Computed values

According to LAK, interstitial N in an amorphous HfO2/amorphous SiO2 stack between TiN(001) electrodes with 1.7 extra O per nm² (in the electrode's outer plane at interface 2 (with the amorphous SiO2), 8.6×10¹³ per cm²) (remark: one site in one model; not checked against measurements) has a formation energy with the electron reservoir at the electrode Fermi level and N2 molecules as the atomic reservoir of 1.40 eV.
According to LAK, Cl on O's site in a stack of amorphous Ta2O5 between TiN(001) electrodes with 5.2 more O per nm² (site coordinated to 1 Ta and 1 Ti, 2.2 Å from the electrode's surface plane at interface 1, 8.6×10¹³ cm⁻²) (remark: one site in one model; not checked against measurements) has a formation energy with E_F at the electrode Fermi level, relative to Cl2 and O2 molecules of 3.03 eV.
According to LAK, C_O in the TiN(111)–m-HfO2(001)–TiN(111) capacitor stack (site coordinated to 2 Hf and 1 Ti, 1.4 Å from the electrode's surface plane at interface 1, 6.3×10¹³ cm⁻²) (remark: one site in one model; the defect moves or rebonds away from this site; not checked against measurements) has a formation energy E_form at the metal electrode's Fermi level (chemical potentials from graphite and the O2 molecule) of 4.87 eV.
At the r²SCAN level, interstitial H in a stack of amorphous Al2O3 between Ru(0001) electrodes (3.4 Å from the electrode's outer plane at interface 1, in the amorphous Al2O3, 10.5×10¹³ per cm²) (remark: one site in one model; only one void was searched; not checked against measurements) shows a formation energy with the electron reservoir at the electrode Fermi level and H2 molecules as the atomic reservoir of 0.47 eV.